[LAK on r2SCAN geometries] amorphous In-Ga-Zn oxide (In:Ga:Zn = 2:1:1), In atom (bonded to 6 O; 3.65 Å from the defect) at an O vacancy (charge +2; the missing O was bonded to 2 In and 1 Ga; nearest metals In at 2.0 Å, In at 2.3 Å, Ga at 2.5 Å, In at 3.1 Å and In at 3.4 Å) (remark: such values missed their lab check, which had only other elements; a learned potential made the glass; includes a lasting rearrangement of the glass): C_Q(¹¹⁵In) = 112 MHz
[LAK on r2SCAN geometries] amorphous In-Ga oxide (In:Ga = 1:2), In atom (bonded to 6 O at 2.09 to 2.62 Å), defect-free, quenched sample 3 (remark: such values missed their lab check, which had only other elements; a learned potential made the glass): C_Q(¹¹⁵In) = 268 MHz